Calculated properties

## Pd5Sn (Cmme, no. 67)
BEEF-vdW results
remark: doubtful: it includes the strain energy of another functional's geometry
heat of formation: -0.33 eV atom⁻¹

## Co4PdAl5 (P4/mmm, no. 123), (110) surface plane, 4.0 Å thick layer
DFT-HSE06 results
workfunction: 4.66 eV